DFT results

formula  symmetry  system  expt.  method  remark  result
Ga4NAs2Bi  R3m  -  -  vdW-DF2  doubtful: it includes the strain energy of another functional's geometry  formation enthalpy 0.09 eV per atom
RhSbS  Pmn2_1  +1.5% [100] uniaxial strain  -  MACE-MPA-0 (machine-learned potential)  -  atomic volume 19.7 A^3/atom
C18H4Br4N4S4  P-1  -  -  r²SCAN+D4+SOC  doubtful: it includes the strain energy of another functional's geometry  formation enthalpy 0.08 eV per atom
TaPtS2Se2  P2/m  at a pressure of 2 GPa  -  optB88-vdW  -  electronic density of states near the Fermi level (within about 0.2 eV) 0.535 states/eV per atom
WOs2Ni  P4/mmm  -  -  PBEsol  -  atomic volume 13.5 A^3/atom
zinc-blende CdSe  -  -  zone-centre TO phonon 169 cm⁻¹ (zincblende, 300 K)  MACE-MPA-0+D3(BJ) (machine-learned potential)  without LO-TO splitting  highest-frequency Γ mode without LO–TO splitting 158 cm^-1
Y2CBrCl  Cm  R3m configuration  -  HSE06+D3  -  computed band gap 1.66 eV
CsAsCl6  F-43m  -  -  PBEsol  without LO-TO splitting  highest-frequency Γ mode without LO–TO splitting 325 cm^-1